Calculated properties

Task: estimate the DFT (r2SCAN) result for interstitial F in Sc3Ru2Zn [P4/mmm].
Answer: binding energy of one added F atom 3.50 eV, volume that one added F atom takes up 8.7 Å³ and change of the cell's net moment with one F atom added 0.00 μB

Task: estimate the DFT (r2SCAN) result for Zr4Ga3C6 [P63/mmc].
Answer: volume 13 Å³ per atom

Task: estimate the DFT (r2SCAN) result for the bismuth manganese oxide BiMn2O6 [No. 162].
Answer: density 6.90 g/cm³, energy above competing phases -6 meV/atom and cohesive energy 4.60 eV/atom

Q: What does r2SCAN+rVV10 give for Sb3Te2 [No. 166]?
A: The density is 6.60 g/cm³, the energy above competing phases is 36 meV/atom, the cohesive energy is 2.73 eV/atom and the states at Fermi level is 0.54 per eV per atom.